Simulation summary

crystal	symmetry	system	theory	remark	result
atomic H adsorbed on Si/Ti-terminated C54-TiSi2(131) (axes a < b < c)	-	-	rev-vdW-DF2	this method missed its lab check	ΔEf (vs. H₂(g)) -0.24 eV
the gas-phase ligand exchange CuCl + Al(C2H5)3 → Cu(C2H5) + Al(C2H5)2Cl	-	-	PBE0-D3(BJ)//ωB97X-D3(BJ)	not checked against measurements	heat of reaction ΔH at 298 K -35.5 kJ mol⁻¹
amorphous In-Ga-Zn oxide (In:Ga:Zn = 10:1:1)	-	In atom (neighbours O at 2.05, 2.15, 2.16 and 2.18 Å; H at 1.84 Å; nearest metal In at 3.21 Å; 1.84 Å from the defect) at interstitial H (charge -1; as H on metal; nearest metals In at 1.8 Å, In at 1.9 Å, Ga at 3.1 Å, Ga at 3.3 Å and In at 3.3 Å)	r2SCAN	not checked against measurements; a learned potential made the glass; usually not the lowest form at this charge; includes a lasting rearrangement of the glass; without the cell's charged background, about 0.2 eV higher per unit of positive charge; with the core hole its sign may differ	initial-state In 1s core-level shift (CLS) from the mean In binding energy in the defect-free film -0.03 eV; In 1s binding energy shift in the initial-state approximation, relative to the same atom without the defect 0.01 eV
bare Ir(111)	-	surface Ir atom (bonded to 9 Ir, and to Cl of the adsorbate; 0.1 Å above the adsorbate-free surface's top heavy atom; one of 2 alike) beside intact adsorbed GaCl3, coverage 0.98 per nm²	r²SCAN+rVV10	at best metastable, as a reacted form is lower	minimum Ir–Ir bond length 2.69 Å; Ir-Ir bond length (max) 2.79 Å; d(Ir–Cl_ads) 2.43 Å
bare a-InGaZnO₄ surface	-	surface Zn atom (bonded to 3 O, and to Cl of the adsorbate; 1.7 Å below the adsorbate-free surface's top heavy atom) beside intact adsorbed AlCl3, coverage 0.86 per nm²	r²SCAN ΔSCF on r²SCAN+rVV10 geometries	its lab check passed, but had no case like this; one small patch, and a learned potential made the glass; its calibration, in a metal, may not carry over	Zn 2p3/2 binding energy (referenced to the vacuum level of the adsorbate-free surface, calibrated to one measured line) 1027.69 eV
[TiO(C₃H₂O₄)(OH)₂]2- in aqueous media	-	distorted square pyramidal, singlet, ligand bound by 2 carboxyl O; ligand, in any protonation state: malonate	B3LYP-D4/C-PCM with no outer waters	-	O–H bond length of the H with the most positive partial charge 0.969 Å; zero point energy EZP 215.7 kJ mol⁻¹; CN of Ti 5
the aqueous half-reaction [MoOF3(OH)(H2O)]⁻ + e⁻ ⇌ [MoF3(OH)3]²⁻	-	-	r²SCAN-D4/SMD//B3LYP-D4 with 12 explicit outer waters	the method's mean absolute error on like measurements is 0.30 V; a species may have a lower form	E⁰ vs. standard hydrogen electrode -0.79 V
wurtzite GaN	P63mc	P on N's site, in its lowest form at each charge	DD-r²SCAN	not checked against measurements	relaxation volume in charge state +1 with the Fermi level at the valence band maximum 14.3 Å³; relaxation volume ΔV_rel of the +1 charge state, Fermi energy at the conduction band edge 20.4 Å³; dE_f/dε_∥ ((001) biaxial strain, tension positive, charge state +1, EF = E_VBM) -263 meV/%; dE_f/dε for uniaxial stress ∥ [100] (ε > 0 in tension, q = +1, EF = E_VBM, min. over orientations) -112 meV/%; max ∂E_form/∂ε for [100] uniaxial stress, tension positive, maximum taken over orientations, charge state q = +1, εF = VBM -41 meV/%
interstitial B at the RuAl(110)/Ti-terminated TiN(111) interface	-	one solute atom per 1.64 nm², matched at 13:21 surface cells, rotated by 11.3°, TiN strained by 1.7% and -1.2%	PBEsol	the same calculation in r2SCAN missed its lab check; an idealized interface, with no sites tried inside the TiN; the conductor would break within itself first	change in Griffith work of interfacial separation per solute atom (Rice-Wang, negative if embrittling), solute on the RuAl fracture surface -0.04 eV
TS1 for cleavage of the Si–N bond of Si(NHSiH₃)(NH₂)₂–NHSiH₃ (silicon nitride cluster model) by aqueous H₃PO₄	-	3 further explicit waters, etchant at 1 mol/L, associative path; at this point: Si-O forms	ωB97M-V/SMD//B3LYP-D4	-	Si-N Wiberg bond order (bond to the leaving group) 0.82; IAO charge on the central Si atom 1.73 e; IAO charge on the leaving N -1.16 e; WBI of the forming Si–O bond 0.21
tetragonal InRuSc₂	No. 123	r2SCAN structure	HSE06 + Boltzmann transport with a constant mean free path	not checked against measurements	Δρ⊥/ρ0 (orbital, averaged over three axes, Bλ = 100 T·nm) 1.1 %; Δρ⊥/ρ0 (orbital, averaged over three axes, Bλ = 1000 T·nm) 31 %; ordinary (orbital) longitudinal magnetoresistance averaged over three axes at a field–mean-free-path product of 100 T nm 0.27 %; ordinary (orbital) longitudinal magnetoresistance averaged over three axes at a field–mean-free-path product of 1000 T nm 3.1 %
substitutional chlorine impurity (Cl_O) in amorphous In-Ga-Zn-O of composition In:Ga:Zn = 5:1:3	-	at an O site originally bonded to Ga at 1.88 Å, In at 2.16 Å, In at 2.18 Å, In at 2.23 Å	r2SCAN	a learned potential made the glass; not checked against measurements; one site in one model; in a larger cell the conduction band may take its electrons	charge-state transition level (1+/1−) under the CBM -1.15 eV
am-SiO₂ with a surface OH concentration of 4.1 per nm²	-	Hf atom (in H2HfO2; bonded to 2 O, and to 3 O of the surface) of the adsorbed product of the step O-H* + O-Hf(OH)3* → (O)2Hf(OH)2* + H2O (earlier: HfCl4 binds at O-H and loses Cl as HCl, then H2O replaces the grafted group's Cl with OH, releasing HCl (three times)), coverage 0.69 per nm²	HSE06 ΔSCF on r²SCAN+rVV10 geometries	its lab check passed, but had no case like this; one small patch, and a learned potential made the glass; the surface is metastable, as it has a lower form; its calibration, in a metal, may not carry over; the product may have lower forms; less sure for a transition metal in a compound	Hf 4f7/2 binding energy (referenced to the vacuum level of the adsorbate-free surface, calibrated to one measured line) 23.11 eV
pair of neutral Ca and I atoms in vacuum	-	lowest electronic state found, relative to the separate atoms	scalar-relativistic r²SCAN	not checked against measurements	pair potential V(r) at r = 0.25 Å 10839.0 eV; pair potential V(r) at r = 0.3 Å 7054.2 eV; pair potential V(r) at r = 0.35 Å 4760.4 eV; pair potential V(r) at r = 0.4 Å 3348.0 eV; pair potential V(r) at r = 0.45 Å 2440.0 eV; pair potential V(r) at r = 0.5 Å 1828.8 eV
bare Mo(110)	-	reaction InMe3 → InMe2* + Me* (InMe3 = trimethylindium) at a full inhibitor layer of (dimethylamino)trimethylsilane (bound by SiMe3(NMe2) → SiC5H14N* + ½ H2; 2.0 per nm²), less one molecule per cell,, 1.54 nm² cell, gas at 10 Pa	transition-state theory on optB88-vdW//r²SCAN+rVV10	not checked against measurements; an upper limit; with estimated vibrations	log10 of the reactive uptake coefficient at 250 °C 0.0
cubic copper (Cu)	No. 225	Ag_Cu-C_i pair, 108-site supercell, 2.16 Å apart, sharing 4 host neighbours, C beside 5 Cu	r2SCAN	not checked against measurements	Eb (positive if bound) -0.456 eV
gas-phase dissociative electron attachment e⁻ + MoO2Cl(NEt2) → MoOCl(NEt2)⁻ + O	-	-	B2GP-PLYP-D3(BJ)//ωB97X-D3(BJ)	not checked against measurements	thermodynamic threshold energy at 0 K 5.63 eV
WS₂ (5 ML, layer sequence AbA CaC AbA CaC AbA)	-	sites lettered from the bottom, anions in capitals	rev-vdW-DF2 with spin-orbit coupling	not checked against measurements	atom-averaged electrostatic potential of layer 2 minus that of layer 1 (counting from the bottom) 67.9 mV; atom-averaged electrostatic potential of layer 3 minus that of layer 2 (counting from the bottom) -59.1 mV; atom-averaged electrostatic potential of layer 4 minus that of layer 3 (counting from the bottom) 59.1 mV; atom-averaged electrostatic potential of layer 5 minus that of layer 4 (counting from the bottom) -67.9 mV
Mn at the Ir/SiO₂ coincidence phase boundary, (111) plane of Ir against the O-terminated (0001) plane of α-quartz SiO₂	-	one solute atom per 0.83 nm², matched at 13:4 surface cells, rotated by 13.9°, SiO2 strained by -0.4% and -0.4%	r2SCAN	not checked against measurements; an idealized interface, with no sites tried inside the SiO2; the partner has distorted; a lower, rearranged form isn't counted; the fracture surfaces are metastable; the bare oxygen-rich face may have a lower form	surface segregation energy, substitutional solute in bulk Ir to the Ir fracture surface, negative if bound -0.42 eV
[Hf(CHO₂)(OH)₃(H₂O)₂] in aqueous solution	-	distorted octahedral, singlet, ligand bound by 1 carboxyl O; ligand, in any protonation state: formate	ωB97M-V/SMD//B3LYP-D4 with no outer waters	-	net atomic charge of hafnium from intrinsic atomic orbitals 1.72 e; intrinsic atomic orbital (IAO) charge of the CHO₂ ligand -0.59 e; average OH ligand charge (IAO) -0.47 e; average IAO charge per water ligand 0.14 e; highest IAO charge on any H atom 0.439 e
the aqueous cleavage of the Si-N bond of Si(OH)3-NHBH2 (a cluster model of SiBN) by HF	-	3 further explicit waters, etchant at 1 mol/L, associative path	ωB97M-V/SMD//B3LYP-D4	this method missed its lab check; ωB97M-V's Si-N barriers are far below those from measured etch rates	Gibbs free energy barrier at 25 °C (largest rise from the reactants or any preceding minimum) 73.4 kJ mol⁻¹; log10 of the Eyring rate constant per bond (s⁻¹) at 25 °C and 1 M etchant -0.1; dilute-limit log k at 25 °C (k = second-order Eyring rate constant per bond in M⁻¹ s⁻¹) -0.1
the gas-phase dissociative electron attachment e⁻ + MoOFCl → MoFCl + O⁻	-	-	CCSD(T)//ωB97X-D3(BJ)	not checked against measurements; some of this molecule's thresholds have a large triples correction	thermodynamic threshold energy at 0 K 5.46 eV
4H-carborundum	-	iridium replacing carbon, 4H polytype, quasi-cubic (k) C site, charge +1, no free-carrier scattering, 1e20 defects/cm³, averaged over directions	HSE06 (partly with r²SCAN force constants) + T-matrix and Boltzmann transport	the same calculation in r2SCAN missed its lab check on dopants that give free carriers; the defect's scattering is probably a little low; from a small supercell, whose images affect the defect strongly	LTC at room temperature with the defect modelled solely by changes in interatomic force constants 245 W/m-K
Pca2₁ ZrO₂ with 6.25% Ga on cation sites, compensated by vacancies on 1.56% of O sites	-	(111) film at -1% biaxial strain, one quasi-random Zr30Ga2O63 cell	r²SCAN+rVV10	the polar phase is strongly distorted	volume per cation site 33.57 Å³; average polar anion displacement relative to the fluorite structure 0.197 Å; average in-plane stress (positive = tensile, negative = compressive) -2.5 GPa